PBEsol predicts that tetragonal Mo₈V [I4/mmm, #139] has a lowest Γ-point phonon frequency excluding acoustic modes (imaginary reported as negative) of 148.9 cm-1.